At the MACE-MPA-0 (machine-learned potential) level, CdCoMgO3 (#156) (remark: without LO-TO splitting) shows a highest zone-center phonon frequency of 559 cm-1.